Simulation summary

Formula, Case, Method, Shortest Au-Au distance within the cluster [Å], Shortest distance to a surface Se atom [Å], Net Bader charge on the cluster [e], Net Hirshfeld spin moment on the cluster [μB], Adhesion energy against the free cluster frozen in this shape (positive if bound) [eV]
Au_4 on single-layer MoSe₂, lowest heaped or upright form, r2SCAN+rVV10, 2.52, 2.38, -0.24, 0.0, 2.61